crystal; case; theory; remark; specific resistance for spin-up electrons [fΩ m²]; specific resistance, ↓ spin channel only [fΩ m²]
fcc rhodium(111) electrodes sandwiching roughly 10 Å of melt-quenched Ti2ON; minimum energy among 3 small samples, stack listed from the bottom, parallel close-packed rows, electrodes aligned with each other; r2SCAN + Landauer transport; "this method missed its lab check on sharp joins of pure metals; a learned potential made the glass"; 11.1; 12.3
Mo substituting for Ni at the (101) twin boundary in MnP-type NiSi; 1.98 solute atoms per nm²; LDA + Landauer transport; "the same calculation in r2SCAN missed its lab check on pure metals' clean boundaries; a lower structure may exist; the solute changed the boundary's structure; what a magnetic solute adds depends strongly on the functional; the functionals differ on the solute's moment; may not be converged; its magnetic state is unsure"; 4.16; 4.16
Co at the Σ5 CSL twist boundary on the (001) plane of fcc Ir; sitting substitutionally on Ir positions, solute excess counted as 2.71 solute atoms per nm²; PBEsol + Landauer transport; "the same calculation in r2SCAN missed its lab check on pure metals' clean boundaries; the functionals differ widely on the added resistance; what a magnetic solute adds depends strongly on the functional; the functionals differ on the solute's moment; may not be converged"; 1.37; 1.23